Task: estimate the transition-state theory on optB88-vdW//r²SCAN+rVV10 result for bis(ethylcyclopentadienyl)ruthenium adsorbed on a full inhibitor layer of phenylphosphonic acid (bound by PhPO3H2 + OH* → PC6H6O3* + H2O; 3.4 per nm²), less one molecule per cell, on amorphous SiO2 surface bearing 4.1 OH groups per nm² (10 Pa gas pressure, 1.45 nm² cell) (remark: not checked against measurements; one patch of a glass that a learned potential made; the slab has a lower form; with estimated vibrations).
Answer: lg θ_eq for molecular adsorption at 250 °C, with no reactions considered -5.2

Task: estimate the ωB97M-V//r²SCAN+rVV10 result for the reaction Ru(PhEt)(Et-chd) → Ru(PhEt)* + Et-chd (Ru(PhEt)(Et-chd) = (1-ethyl-1,4-cyclohexadiene)(ethylbenzene)ruthenium) on bare a-HfO2 (lateral cell area: 1.19 nm²) (remark: not checked against measurements; one patch of a glass that a learned potential made).
Answer: adsorbed-product state energy with respect to the isolated reactants -1.53 eV, overall reaction energy, separated reactants to separated products -0.51 eV and energy cost of desorbing the volatile by-product 1.01 eV

Q: What does r²SCAN+rVV10 give for bis(ethylcyclopentadienyl)ruthenium adsorbed on a full inhibitor layer of octylphosphonic acid (bound by OctPO3H2 → PC8H18O3* + ½ H2; 5.7 per nm²), less one molecule per cell, on bare Ru(0001) (1.57 nm² cell) (remark: the reference layer relaxed to a lower form)?
A: The minimum molecule–inhibitor H–H distance is 2.10 Å, the Ru height of the precursor above the pristine layer's top heavy atom is 0.5 Å and the sum of the Bader net atomic charges over the adsorbed molecule is 0.01 e.

Q: What does transition-state theory on optB88-vdW//r²SCAN+rVV10 give for triisobutylaluminium adsorbed on a full inhibitor layer of (dimethylamino)trimethylsilane (bound by SiMe3(NMe2) → SiC5H14N* + ½ H2; 2.0 per nm²), less one molecule per cell, on bare Mo(110) surface (lateral cell area: 1.54 nm²) (remark: not checked against measurements; with estimated vibrations)?
A: The activation energy for molecular desorption from the Arrhenius equation at 250 °C is 2.22 eV, the base-10 logarithm of the rate constant for desorption of the intact molecule in s⁻¹ at 150 °C is -5.8, the base-10 logarithm of the rate constant for desorption of the intact molecule in s⁻¹ at 250 °C is -0.8 and the base-10 logarithm of the rate constant for desorption of the intact molecule in s⁻¹ at 350 °C is 2.7.

Q: What does optB88-vdW//r²SCAN+rVV10 give for the reaction Ru(acac)2(CO)2 → Ru(acac)(CO)2* + acac* (Ru(acac)2(CO)2 = bis(acetylacetonato)dicarbonylruthenium) at a full inhibitor layer of aniline (bound by aniline → C6H6N* + ½ H2; 5.4 per nm²), less one molecule per cell, on bare Cu(111) surface (lateral cell area: 1.48 nm²) (remark: not checked against measurements; a product has no bond to the surface, and might desorb; a surface atom is drawn up, over an unknown barrier; the inhibitors move aside, over an unknown barrier)?
A: The adsorbed-product state energy with respect to the isolated reactants is 1.01 eV.

Task: estimate the optB88-vdW//r²SCAN+rVV10 result for tetrakis(dimethylamido)hafnium adsorbed on a full inhibitor layer of butanethiol (bound by BuSH → C4H9S* + ½ H2; 6.1 per nm²) on bare W(110) surface (lateral cell area: 1.48 nm²) (remark: not checked against measurements).
Answer: ΔE_ads for the molecularly adsorbed state (negative = stable) -0.67 eV

Task: estimate the transition-state theory on r²SCAN+rVV10 result for the reaction BuSH → SBu* + H* (by S-H scission, with the H going to the surface's N; BuSH = butanethiol) on uncovered cubic TaN(100) in a distorted form (10 Pa gas pressure, 1.54 nm² cell) (remark: this method missed its lab check on sticking probabilities; a structure isn't fully relaxed; its electronic state is in doubt; the ideal slab's distortion is peculiar to this cell; the product can fall back, so it assumes a further step that takes 1 s; with estimated vibrations).
Answer: log10 of the net turnover frequency in s⁻¹ at 150 °C, neglecting competing reactions 1.4, log10 of the net turnover frequency in s⁻¹ at 250 °C, neglecting competing reactions -0.1, log10 of the net turnover frequency in s⁻¹ at 350 °C, neglecting competing reactions -2.3 and log10 of the net turnover frequency in s⁻¹ at 450 °C, neglecting competing reactions -3.9

Q: What does optB88-vdW//r²SCAN+rVV10 give for the reaction CoCp(CO)2 → Co(CO)2* + C5H5* (CoCp(CO)2 = dicarbonyl(cyclopentadienyl)cobalt) at a full inhibitor layer of acetylacetone (enol) (bound by Hacac → C5H7O2* + ½ H2; 2.7 per nm²) on bare Co(0001) surface (lateral cell area: 1.47 nm²) (remark: not checked against measurements; the inhibitors move aside, over an unknown barrier)?
A: The adsorbed-product state energy with respect to the isolated reactants is 0.24 eV.